Calculated properties

When C8F8 (I41/a) is calculated with r2SCAN+rVV10, the average volume of carbon atoms by Bader partitioning is 7.5 Å3 and the average volume of fluorine atoms by Bader partitioning is 15.1 Å3.
We ran r²SCAN on RhZnAl3 (P21/c) and found that its average volume of rhodium atoms by Bader partitioning is 28.5 Å3, its average volume of zinc atoms by Bader partitioning is 17.2 Å3 and its average volume of aluminum atoms by Bader partitioning is 9.7 Å3.
We ran r²SCAN on Mg8Ag2Au (C2/m) and found that its average volume of magnesium atoms by Bader partitioning is 8.2 Å3, its average volume of silver atoms by Bader partitioning is 50.6 Å3 and its average volume of gold atoms by Bader partitioning is 53.3 Å3.
We ran r²SCAN on Ni5RhZn4 (P4/mmm) and found that its average volume of nickel atoms by Bader partitioning is 11.7 Å3, its average volume of rhodium atoms by Bader partitioning is 14.3 Å3 and its average volume of zinc atoms by Bader partitioning is 11.2 Å3.